Calculated properties

Q: What does r2SCAN give for ordered ZnSn<sub>0.5</sub>Si<sub>0.5</sub>N<sub>2</sub> in No. 82 (at 600 K)?
A: The median free path of the heat carriers is 110 nm, the v<sub>median</sub> of heat-carrying phonons is 3.9 km s⁻¹ and the median lifetime of heat-carrying phonons is 26 ps.

Q: What does r2SCAN give for Cd<sub>3</sub>BeS<sub>4</sub> in No. 215?
A: The electron Fröhlich coupling constant is 0.630, the E<sub>b</sub> (electron polaron) is 25 meV, the electron polaron effective mass is 0.23 m_0 and the mean longitudinal optical phonon energy is 40 meV.

Q: What does r²SCAN+rVV10 give for DyAgTe<sub>2</sub> in No. 113 (at 300 K)?
A: The lattice contribution to the thermal conductivity parallel to a is 1.2 W/mK, the phonon thermal conductivity along b is 1.2 W/mK and the c-axis phonon thermal conductivity k<sub>ph</sub> is 1.2 W/mK.

Q: What does r2SCAN give for HfFeGe in No. 189?
A: The average frequency weighted by the Hf partial VDOS is 124 cm-1, the average frequency weighted by the Fe partial VDOS is 194 cm-1 and the average frequency weighted by the Ge partial VDOS is 209 cm-1.

Q: What does HSE06 + SOC give for holes in KBiS2 in R-3m?
A: The thermopower S with 1e+18 carriers/cm³ at 300 K is 789 μV/K, the thermopower S with 1e+19 carriers/cm³ at 300 K is 591 μV/K, the thermopower S with 1e+20 carriers/cm³ at 300 K is 392 μV/K and the thermopower S with 1e+21 carriers/cm³ at 300 K is 196 μV/K.

Task: estimate the r²SCAN and r²SCAN+rVV10 result for Y2AgAuSe4 in P-6m2 (remark: has imaginary modes).
Answer: electronic part of the relative permittivity (ε<sub>el</sub>) 5.88, ionic dielectric constant ε<sub>ion</sub> 3.75, real part of the refractive index 2.43, linear birefringence 0.331, reflectance R (hν < E<sub>g</sub>) 0.173 and electronic dipole polarizability 35.3 Å³ per formula unit

Task: estimate the r2SCAN result for NaUO<sub>2</sub>(BO<sub>3</sub>) in No. 57.
Answer: hull distance 0.0 meV atom⁻¹, cohesive energy (E<sub>coh</sub>) 6.27 eV/atom, volumetric mass density 5.49 g cm⁻³ and heat of formation with spin-orbit effects included -2.926 eV/atom
Experiment gives it a density of 5.5 g/cm³ (orthorhombic, X-ray).

Task: estimate the r2SCAN result for BaY<sub>2</sub>Si<sub>2</sub>O<sub>7</sub>F<sub>2</sub> in No. 2 (at 300 K).
Answer: lattice contribution to the thermal conductivity along a within one grain of size 100 nm 2.2 W/mK, κ<sub>L</sub> along b in a single 100 nm grain 2.5 W/mK and c-axis κ<sub>ph</sub> within one 100 nm crystallite 2.3 W/mK

Q: What does r²SCAN+rVV10 give for Ag<sub>3</sub>BiTe<sub>3</sub> in No. 148?
A: The average frequency weighted by the Ag partial VDOS is 73 cm-1, the average frequency weighted by the Bi partial VDOS is 64 cm-1 and the average frequency weighted by the Te partial VDOS is 95 cm-1.

Q: What does r²SCAN+rVV10 give for La<sub>2</sub>Hf<sub>2</sub>O<sub>5</sub>Te<sub>2</sub> in No. 139 (at 600 K)?
A: The median group velocity v<sub>g</sub> of the heat carriers in the most thermally resistive direction is 1.9 km s⁻¹ and the median relaxation time of heat-carrying phonons along the lowest-κ direction is 22 ps.

Q: What does r2SCAN give for CuInSeS in No. 9 (remark: without LO-TO splitting)?
A: The highest-frequency Γ mode without LO–TO splitting is 303 cm-1.

Task: estimate the r²SCAN + SOC result for conduction electrons in Sr<sub>6</sub>Cu(CN<sub>2</sub>)<sub>2</sub>N<sub>3</sub> in No. 14.
Answer: thermopower S with 1e+18 carriers/cm³ at 600 K -642 μV/K, thermopower S with 1e+19 carriers/cm³ at 600 K -445 μV/K, thermopower S with 1e+20 carriers/cm³ at 600 K -254 μV/K and thermopower S with 1e+21 carriers/cm³ at 600 K -92 μV/K